{"compound": "half-Heusler ErNiSb", "method": "r2SCAN with spin–orbit coupling", "remark": "The undoped crystal's own electrons and holes change the coefficient by 10 μV/K or more up to 10¹⁹ per cm³ at 600 K and up to 10²⁰ at 900 K, and the second set's often at heavier doping and lower temperature too. Those values hang on the gap, and on giving electrons and holes the same relaxation time. In the DFT code and without spin-orbit coupling, HSE06 gives these bands a gap of 0.42 eV", "electrical conductivity per relaxation time σ/τ of the undoped material at 300 K [×10¹⁸ per Ω m s]": 0.0038, "electrical conductivity per relaxation time σ/τ of the undoped material at 600 K [×10¹⁸ per Ω m s]": 0.39, "electrical conductivity per relaxation time σ/τ of the undoped material at 900 K [×10¹⁸ per Ω m s]": 2.3}